We ran r2SCAN+U on TiV2O7 in P1 and found that its electronic dielectric constant is 5.92, its lowest optical phonon frequency is 79 1/cm, its highest phonon frequency at Γ with the non-analytical term correction is 1073 1/cm, its largest principal refractive index is 2.52 and its maximum principal value of the titanium Born effective charge tensor is 9.37 e.

We ran PBE0 on cesium tantalate in Pbcm, No. 57 and found that its electronic dielectric constant is 2.75, its lowest optical phonon frequency at Γ is 20 1/cm and its highest phonon frequency at Γ with the non-analytical term correction is 960 1/cm.

When pyrochlore La2Ti2O7 in Fd-3m is calculated with hybrid DFT (HSE06), the electronic dielectric constant is 5.04, the lowest optical phonon frequency at Γ is -112 1/cm and the highest phonon frequency at Γ with the non-analytical term correction is 733 1/cm.

We ran DFT (r2SCAN) on Al2Ti2SnSi2O13 in P312, No. 149 and found that its electronic dielectric constant is 3.59, its lowest optical phonon frequency at Γ is 118 1/cm and its highest phonon frequency at Γ with the non-analytical term correction is 1289 1/cm.

When Si4C3 in I213, No. 199 is calculated with r2SCANh, the electronic dielectric constant is 8.38, the lowest optical phonon frequency at Γ is 287 1/cm and the highest phonon frequency at Γ with the non-analytical term correction is 933 1/cm.

When Zn3ZrTi2N6 in Cc is calculated with r2SCANh, the electronic dielectric constant is 6.76, the lowest optical phonon frequency at Γ is 102 1/cm and the highest phonon frequency at Γ with the non-analytical term correction is 807 1/cm.

We ran HSE06, on the structure from r2SCAN+U on ferric titanate in C2/c, No. 15 and found that its electronic dielectric constant is 5.86.

We ran DFT (r2SCAN) on alpha-NaAlO2 in R-3m and found that its electronic dielectric constant is 2.78, its lowest optical phonon frequency at Γ is 210 1/cm and its highest phonon frequency at Γ with the non-analytical term correction is 826 1/cm.